DFT results

crystal & space group & theory & result \\
\hline
IrRa5Br5 & No. 12 & r²SCAN+rVV10 & E_form -1.65 eV/atom \\
Mo2VNaO8 & No. 12 & hybrid DFT (HSE06) & size of the largest magnetic moment inside any vanadium atomic sphere 1.52 Bohr magnetons \\